First-principles data

| crystal | space group | system | functional | εzz (z normal to the (0001) plane) [%] |
|---|---|---|---|---|
| La5Y3Sb8 | R-3m | +2.25% biaxial strain in the (0001) plane | r2SCAN meta-GGA | -2.058 |
| FeCo₄Ni₂ | No. 160 | -0.5% equibiaxial strain in (0001) | DFT (PBEsol) | 0.305 |